{"formula": "Sc3Rh", "sg": "Pnma", "xc": "DFT (PBEsol)", "mean atomic volume [Å³ per atom]": 20.6}
{"formula": "InZnPd2Pt4Mg8", "sg": "No. 10", "xc": "r2SCAN meta-GGA", "mean atomic volume [Å³ per atom]": 16.3}
{"formula": "AlAu", "sg": "No. 129", "xc": "r2SCAN meta-GGA", "mean atomic volume [Å³ per atom]": 16.8}
{"formula": "Fe4MoTa", "sg": "No. 164", "xc": "DFT (PBEsol)", "remark": "doubtful", "mean atomic volume [Å³ per atom]": 12.0}